Simulation summary

PBEsol gives ScZnAlO4 in No. 160 (-3% (0001) biaxial strain) (remark: without LO-TO splitting) a highest Γ-point phonon frequency of 713 cm⁻¹.
PBE predicts that VMoS2Se2 in No. 187 has an average DOS within approximately ±0.2 eV of the Fermi level of 0.184 states/eV per atom, an electron spin polarization in an energy window around EF of -9.73 % and a largest single-site spin moment (m_max) of 1.145 μ_B.
r2SCAN predicts that zinc-blende MnTe (P = 3 GPa) has a largest single-site spin moment (m_max) of 4.454 μ_B. In experiments on MnTe (NiAs type, P63/mmc) at ambient pressure, the ordered moment is 5 μB (for Mn).
PBEsol predicts that monoclinic Cu2GeS3 has a ρ of 4.526 g/cc, a mean nearest-neighbor separation of 2.247 Å, a lattice parameter a of 6.403 Å, a b-axis lattice constant of 11.16 Å, a c of 6.435 Å and a conventional unit-cell parameter β of 109.2 °. Experiment gives Cu2GeS3 (Cc) a density of 4.36 g/cm³ and a = 5.3 Å (on the paper's own axes).
PBEsol gives TiVO4 in No. 65 (+1% (010) biaxial strain) an average DOS within approximately ±0.2 eV of the Fermi level of 0.502 states/eV per atom, an electron spin polarization in an energy window around EF of 99.06 %, a largest single-site spin moment (m_max) of 0.749 μ_B, an elastic strain energy of 3.736 meV/atom and a direction-averaged in-plane stress σip (positive for tension) of 5.858 GPa.
PBE+D3(BJ) predicts that WMoO2S2 in No. 187 (+2% (0001) biaxial strain) has a lattice parameter a of 3.028 Å, a ρ of 7.045 g/cc, a mean nearest-neighbor separation of 2.247 Å, a shortest S–neighbor distance in the first coordination shell of 2.386 Å, a longest S bond length in the first coordination shell of 2.386 Å and a (0001) out-of-plane strain of -0.647 %.
LDA gives NbRuO4 in No. 65 an enthalpy of formation of -2.17 eV atom⁻¹.
PBEsol predicts that TaSb2PO10 in Amm2 has an enthalpy of formation of -1.76 eV atom⁻¹.
PET-OMAD-S (machine-learned potential) predicts that Li2IrCd in No. 216 has a cell volume per atom of 15.0 Å3/atom.
SevenNet-l3i5 (machine-learned potential) predicts that VMoC in P3m1 (remark: without LO-TO splitting) has a highest Γ-point phonon frequency of 583 cm⁻¹.
MACE-MPA-0 (machine-learned potential) gives LaYRu4Sb4 in C2/m (-0.75% uniaxial strain along [001]) an elastic strain energy of 0.374 meV/atom and a uniaxial stress σ (positive in tension) of -0.731 GPa.
SevenNet-l3i5 (machine-learned potential) gives NiPd in No. 166 a cell volume per atom of 13.4 Å3/atom.